Formula  System  Functional  ⁶⁹Ga quadrupole coupling constant [MHz]  N↑ − N↓ in the atom's Voronoi cell [electrons]
GaN  W$_{\mathrm{Ga}}$, charge +1, spin 1, about C3v symmetry, nucleus: Ga with 4 N at 1.94 to 1.98 Å, 3.28 Å from the atom with the most spin, mean of 3 alike  r2SCAN on HSE06 geometries  10.2  0.015
monoclinic Ga$_{2}$O$_{3}$  (Vac$_{\mathrm{O}}$–Ca$_{\mathrm{Ga}}$) defect complex, charge +2, spin 1/2, on the Ga site with 4 O at a mean 1.84 Å and the O site with 3 Ga at a mean 1.91 Å, about C1 symmetry, nucleus: Ga with 4 O at 1.81 to 1.90 Å, 1.9 Å from the atom with the most spin  PBEsol on HSE06 geometries  25.0  -0.004